Task: estimate the ωB97X-D3(BJ) result for the gas-phase ligand exchange Nb(CH3)3Cl2 + BH3 → NbH(CH3)2Cl2 + BH2CH3.
Answer: Nb-H distance (new bond in the first product) 1.72 Å, Nb-H Mayer bond order (new bond in the first product) 0.97, Hirshfeld charge on the Nb in the first product 0.74 e, B-C distance (new bond in the second product) 1.56 Å, B-C Mayer bond order (new bond in the second product) 1.16 and Hirshfeld charge on the B in the second product 0.18 e

Q: What does ωB97X-D3(BJ) give for the gas-phase insertion NbH3Cp2 + SiF2 → NbH2(SiHF2)Cp2?
A: The Nb-H distance (broken bond, in the product) is 3.45 Å, the Nb-H Mayer bond order (broken bond, in the product) is 0.00, the Nb-Si distance (new bond in the product) is 2.50 Å, the Nb-Si Mayer bond order (new bond in the product) is 0.90, the Si-H distance (new bond in the product) is 1.49 Å and the Si-H Mayer bond order (new bond in the product) is 0.93.